Calculated properties

crystal & space group & system & functional & remark & result & experiment \\
\hline
Sc5Al3 & P63/mcm & - & GGA-PBEsol & - & net magnetic moment μ 0.00 μB per atom & - \\
GaAl$_2$RhO$_6$ & R3, no. 146 & - & HSE & - & volume per atom 9.3 Å³/atom & - \\
Mo$_3$Ge$_2$Si$_4$ & Immm, no. 71 & - & r²SCAN & - & elastic shear modulus 180 GPa; tensile modulus 417 GPa & - \\
AgIrO$_3$ & P$\bar{1}$, no. 2 & - & r²SCAN & - & volume per atom 13.2 Å³/atom & - \\
Cu$_3$AsS$_4$ & P$\bar{4}$3m, no. 215 & non-spin-polarized & HSE & - & calculated band gap 1.57 eV & Cu3AsS4 (enargite, Pmn21): band gap = 1.28 eV \\
PbGa$_3$Te$_3$I$_2$ & P3m1, no. 156 & - & r2SCAN+rVV10 & - & volume per atom 33.7 Å³/atom & - \\
Al$_2$TeO$_6$ & P4$_2$/mnm, no. 136 & - & r²SCAN & - & compression modulus 228 GPa & - \\
TmPt$_9$Sn$_2$ & P$\bar{3}$m1, no. 164 & - & r²SCAN & - & theoretical density 18.22 g/cm³; energy above the lowest-energy combination of other phases 10 meV/atom; density of states at the Fermi energy 0.44 per eV per atom & - \\
TlLaMgTeO6 & P4/nmm & (211) surface & r2SCAN+rVV10 & - & E$_{surf}$ 1.18 J/m^2 & - \\
(210) C15 TaCr$_2$ surface & - & non-spin-polarized & r²SCAN & - & vacuum work function 4.13 eV & - \\
Ba2YReO6 & Fm-3m & (100) surface & r²SCAN & on the BaO side of (100), nearest to O & dissociation barrier of adsorbed H$_2$ (r2SCAN) 0.08 eV; transition-state energy E$_{TS}$ for dissociative adsorption of H$_2$ (r²SCAN) -0.10 eV; adsorption energy ΔE$_{ads}$ of H$_2$ dissociated into neighboring fragments, calculated with r2SCAN -0.24 eV & - \\
ordered K$_{0.5}$Li$_{0.5}$SnOF$_3$ & Pnma, no. 62 & - & derived from HSE06, and from the study of self-trapping (r2SCAN, with the carrier's self-interaction removed), with any spin-orbit correction & - & calculated E$_g$ (incl. any SOC shift) − STH level depth 1.34 eV & - \\
NaLi$_2$Gd$_2$AlSi$_2$O$_8$F$_4$ & Ibca, no. 73 & - & r2SCAN+U, at the ground state's structure & - & estimated E$_C$ − E_5d(Ce³⁺) 0.69 eV & - \\
Ba3TiO5 & I4/mcm & - & the study of doping limits (r2SCAN, against HSE06's band edges) & - & p-type doping limit above the VBM 0.74 eV & - \\
Ba3Ir2O7 & I4/mmm & - & r²SCAN & - & theoretical density 8.72 g/cm³; energy above the lowest-energy combination of other phases 55 meV/atom; atomization energy per atom 5.32 eV atom⁻¹; density of states at the Fermi energy 0.42 per eV per atom & - \\
SrCa(SO4)2 & P-1 & - & HSE & - & net magnetic moment μ 0.00 μB per atom & - \\
(0001) Ta$_{12}$TlGe$_3$C$_6$Se$_6$ surface & P$\bar{6}$2m, no. 189 & - & the study of adsorption in HSE06 (starting from r2SCAN's structures) & - & adsorption energy E$_{ads}$ of O at the HSE06 level 2.70 eV & - \\
Al3SbTe3 & C2221 & - & r2SCAN+rVV10 & - & elastic shear modulus 22 GPa; tensile modulus 55 GPa & - \\
BiSc3Ge12Se18 & R-3 & - & r2SCAN+rVV10 & - & net magnetic moment μ 0.00 μB per atom & - \\
PbO$_2$ & P$\bar{1}$, no. 2 & - & GGA-PBEsol & - & compression modulus 60 GPa & PbO2 (rutile type, P42/mnm): bulk modulus = 175 GPa \\
Rb$_2$Pd$_3$Se$_4$ & Fmmm, no. 69 & - & r²SCAN & - & net magnetic moment μ 0.00 μB per atom & - \\
ScNiSi2 & Cmcm & - & r²SCAN & - & net magnetic moment μ 0.00 μB per atom & - \\
GdIn$_{12}$Al$_3$F$_{24}$ & Fmmm, no. 69 & - & HSEsol & the magnetic order is undecided & net magnetic moment μ 0.17 μB per atom & - \\
NiAl4GeO9 & P-1 & - & r2SCAN+U & - & theoretical density 4.79 g/cm³; energy above the lowest-energy combination of other phases 45 meV/atom & - \\